First-principles data

formula	space group	system	method	bond length Si-N (at the defect) [Å]	net spin moment [μB]
β-Si3N4	P63/m	interstitial Si, charge -1, Cs symmetry	DFT (r2SCAN)	2.076	1